Calculated properties

rhombohedral CsICl2 (10-11)/cubic PbSe (110) heterostructure / r2SCAN+rVV10 with HSE06 band edges / barrier height for holes going from CsICl2 to PbSe: -1.78 eV / barrier height for electrons going from PbSe to CsICl2: 1.12 eV
orthorhombic PtGeSe (010)/orthorhombic BaCeO3 (010) heterostructure / r2SCAN+rVV10 with HSE06 band edges / barrier height for holes going from PtGeSe to BaCeO3: 0.358 eV / barrier height for electrons going from BaCeO3 to PtGeSe: -2.64 eV
cubic CuI (110)/hexagonal MoTe2 (0001) heterostructure / r2SCAN+rVV10 with HSE06 band edges / barrier height for holes going from CuI to MoTe2: -0.469 eV / barrier height for electrons going from MoTe2 to CuI: 0.878 eV
cubic ZnTe (111)A/trigonal CaMg2As2 (0001) heterostructure, lattice match 3 / r2SCAN+rVV10 with HSE06 band edges / barrier height for holes going from ZnTe to CaMg2As2: -0.162 eV / barrier height for electrons going from CaMg2As2 to ZnTe: 0.0292 eV
cubic BeSe (110)/orthorhombic OsP2 (010) heterostructure / r2SCAN+rVV10 with HSE06 band edges / barrier height for holes going from BeSe to OsP2: 0.0117 eV / barrier height for electrons going from OsP2 to BeSe: 1.97 eV
Fm-3m CdF2(111) on P42/mnm MnF2(100) / r2SCAN+rVV10 with HSE06 band edges / barrier height for holes going from CdF2 to MnF2: -2.82 eV / barrier height for electrons going from MnF2 to CdF2: -2.42 eV
cubic CaS (100)/tetragonal Ba2OTe (001) heterostructure / r2SCAN+rVV10 with HSE06 band edges / barrier height for holes going from CaS to Ba2OTe: -0.791 eV / barrier height for electrons going from Ba2OTe to CaS: 0.189 eV
rhombohedral RbLuO2 (10-14)/rhombohedral RbDyO2 (10-14) heterostructure / r2SCAN+rVV10 with HSE06 band edges (remark: 4f levels left out) / barrier height for holes going from RbLuO2 to RbDyO2: 0.0934 eV / barrier height for electrons going from RbDyO2 to RbLuO2: 0.227 eV
Fm-3m SrS(100) on Ia-3 Y2O3(110) / r2SCAN+rVV10 with HSE06 band edges / barrier height for holes going from SrS to Y2O3: 1.31 eV / barrier height for electrons going from Y2O3 to SrS: -0.953 eV
orthorhombic CaSnO3 (010)/cubic Ba2MgWO6 (100) heterostructure / r2SCAN+rVV10 with HSE06 band edges / barrier height for holes going from CaSnO3 to Ba2MgWO6: -0.0688 eV / barrier height for electrons going from Ba2MgWO6 to CaSnO3: -0.150 eV
cubic SrTiO3 (100)/monoclinic Ba2TiO4 (001) heterostructure, lattice match 2 / r2SCAN+rVV10 with HSE06 band edges / barrier height for holes going from SrTiO3 to Ba2TiO4: -0.159 eV / barrier height for electrons going from Ba2TiO4 to SrTiO3: -2.59 eV
tetragonal MgF2 (110)/tetragonal LuPO4 (100) heterostructure / r2SCAN+rVV10 with HSE06 band edges / barrier height for holes going from MgF2 to LuPO4: -1.97 eV / barrier height for electrons going from LuPO4 to MgF2: -0.628 eV